First-principles data

According to r2SCAN meta-GGA, the (111) face of O1 Zr3 (space group #65) has an E_surf of 1.90 J m-2.
According to r2SCAN meta-GGA, the (103) face of Au4 Ba3 Sn4 (space group #71) has an E_surf of 0.62 J m-2.
At the r2SCAN meta-GGA level, the (110) face of Ge1 Mn1 Ni6 (space group #123) shows an E_surf of 2.23 J m-2.
At the r2SCAN meta-GGA level, the (100) surface of FeCo8 (space group I4/mmm) shows an E_surf of 2.69 J m-2.
According to r2SCAN meta-GGA, the (100) face of Cu1 O2 Rb3 (space group #14) has an E_surf of 0.32 J m-2.
At the r2SCAN+rVV10 level, the (041) face of Ca5 In2 Sb6 (space group #55) shows an E_surf of 0.72 J m-2.
At the r2SCAN+rVV10 level, the (100) surface of GdZnSi3 (space group I4mm) shows an E_surf of 0.69 J m-2.
According to r2SCAN+rVV10, the (20-25) face of As5 Fe12 (space group #155) has an E_surf of 1.52 J m-2.
At the r2SCAN+rVV10 level, the (001) face of Ag2 Ga1 Se4 Tl1 (space group #82) shows an E_surf of 0.53 J m-2.
According to r2SCAN+U, the (001) face of Cu1 Li1 O1 (space group #139) has an E_surf of 0.57 J m-2.
According to r2SCAN meta-GGA, the (112) face of Ge1 O8 Zr3 (space group #121) has an E_surf of 1.52 J m-2.
According to r2SCAN meta-GGA, the (310) face of Cd1 Ni6 Y12 (space group #204) has an E_surf of 1.21 J m-2.
According to r2SCAN meta-GGA, the (310) face of As1 Cu8 (space group #139) has an E_surf of 1.28 J m-2.
According to r2SCAN+rVV10, the (3-2-12) face of F6 Sb1 Tl1 (space group #148) has an E_surf of 0.26 J m-2.
According to r2SCAN meta-GGA, the (312) surface of Ti2GeH (space group I4/mcm) has an E_surf of 1.94 J m-2.
At the r2SCAN+rVV10 level, the (110) surface of AcIr2In2 (space group P4/nmm) shows an E_surf of 1.42 J m-2.
According to r2SCAN+U, the (103) face of O6 Rh2 Te1 (space group #136) has an E_surf of 1.39 J m-2.
At the r2SCAN+U level, the (01-11) face of Mn1 O6 Sb2 (space group #150) (remark: may be polar) shows an E_surf of 1.24 J m-2.
At the r2SCAN meta-GGA level, the (041) face of In1 N1 Pr2 (space group #63) shows an E_surf of 1.02 J m-2.
According to r2SCAN meta-GGA, the (11-20) face of Ba3 C3 Ir1 N3 (space group #176) has an E_surf of 0.53 J m-2.
At the r2SCAN meta-GGA level, the (10-1) face of Ni7 Pt1 Si8 (space group #2) (no spin) shows an E_surf of 1.85 J m-2.
According to r2SCAN+rVV10, the (102) face of Be1 Cu2 Sn1 Te4 (space group #82) (remark: may be polar) has an E_surf of 0.56 J m-2.
According to r2SCAN meta-GGA, the (111) face of Al2 O1 Sc6 (space group #225) has an E_surf of 1.23 J m-2.
At the r2SCAN meta-GGA level, the (112) face of C5 Ni2 Th4 (space group #47) (no spin) shows an E_surf of 1.25 J m-2.
At the r2SCAN meta-GGA level, the (100) face of spinel CdIn₂S₄ shows an E_surf of 0.55 J m-2.
According to r2SCAN meta-GGA, the (110) surface of Ag2CdGeSe4 (space group Pna21) has an E_surf of 0.30 J m-2.
At the r2SCAN+U level, the (111) face of Cr1 Fe1 O6 Y2 (space group #14) shows an E_surf of 1.50 J m-2.
At the r2SCAN meta-GGA level, the (100) face of monoclinic GaAlO₃ shows an E_surf of 0.84 J m-2.
According to r2SCAN+rVV10, the (100) face of Cd3 Na1 (space group #225) has an E_surf of 0.59 J m-2.
According to r2SCAN meta-GGA, the (111) face of La1 Mg1 O6 Sb1 Sr1 (space group #7) has an E_surf of 1.42 J m-2.
At the r2SCAN meta-GGA level, the (100) face of Ga1 Pd1 Sm1 (space group #62) shows an E_surf of 1.31 J m-2.
According to r2SCAN meta-GGA, the (111) surface of cubic La2O3 (space group Ia-3) has an E_surf of 0.75 J m-2.